DFT results

Ti2GaN (No. 166) was studied in DFT (r2SCAN), where its basal-plane ρλ equals 15.35 10⁻¹⁶ Ω m², its (ρλ)_c equals 15.31 10⁻¹⁶ Ω m² and its ΔE relative to P63/mmc equals 52.15 meV/atom.
Within vdW-DF2, TlGeSbCl6 (No. 149) (remark: doubtful: it relaxed to a cell whose proportions differ from the given one's by over 8%) is found to have a formation energy per atom of -1.3 eV per atom.